Simulation summary

Formula, Symmetry, Theory, Remark, Result
CdPbSSe, No. 160, DFT-r2SCAN, -, hole conductivity effective mass (directional harmonic mean) 0.768 mₑ
CdZn2Te3, No. 9, MN15-L, -, hole conductivity effective mass (directional harmonic mean) 0.224 mₑ
MgHfSiO5, No. 15, DFT-r2SCAN, doubtful, hole conductivity effective mass (directional harmonic mean) 3.077 mₑ
Al5P3As2, R3m, rSCAN, -, hole conductivity effective mass (directional harmonic mean) 0.328 mₑ
LiBiF6, No. 149, HISS, doubtful, hole conductivity effective mass (directional harmonic mean) 3.340 mₑ
ZrV2O4, No. 74, optPBE-vdW, -, hole conductivity effective mass (directional harmonic mean) 0.837 mₑ; highest spin moment of any atom 2.101 Bohr magnetons
Al2PBi, Pmc21, PBEsol+D3(BJ), doubtful: the gap is so narrow that the bands may be inverted, hole conductivity effective mass (directional harmonic mean) 0.240 mₑ
Ba3Sb2, No. 164, v2-sregTM, -, hole conductivity effective mass (directional harmonic mean) 0.291 mₑ
Fr4Br3I, No. 65, r2SCAN+SOC, doubtful, hole conductivity effective mass (directional harmonic mean) 1.516 mₑ
Sr2AlVO6, No. 225, DFT (LDA), -, hole conductivity effective mass (directional harmonic mean) 1.030 mₑ; isotropic shear modulus μ (Hill approximation) 131.4 GPa; Young's modulus E in the Hill approximation 322.8 GPa; stiffness matrix element C11 343.4 GPa; stiffness matrix element C12 125.4 GPa
RbHgF, No. 129, LMBJ, -, hole conductivity effective mass (directional harmonic mean) 1.004 mₑ
BaSrTiSe4, No. 11, DFT-r2SCAN, doubtful, hole conductivity effective mass (directional harmonic mean) 0.842 mₑ
Li2MgHgF6, No. 146, r2SCAN+SOC, -, hole conductivity effective mass (directional harmonic mean) 4.083 mₑ
RbSnH, No. 11, DFT-r2SCAN, -, hole conductivity effective mass (directional harmonic mean) 0.722 mₑ
Sb2Sc2Se3STe2, No. 8, HSE06+D3(BJ), -, "hole conductivity effective mass (directional harmonic mean) 0.329 mₑ; energy of mixing ΔE_mix (reference states: SbScSe2Te and SbScS2Te, both in space group Cm) -10.67 meV atom⁻¹"
KBC, P63/mmc, DFT-r2SCAN, -, hole conductivity effective mass (directional harmonic mean) 0.530 mₑ; median of the energy distribution of optical transitions 2.671 eV